First-principles data

Compound; Space group; Functional; Volume [Å³ per atom]
HfTaIr2; P4/mmm; DFT (r2SCAN); 16.5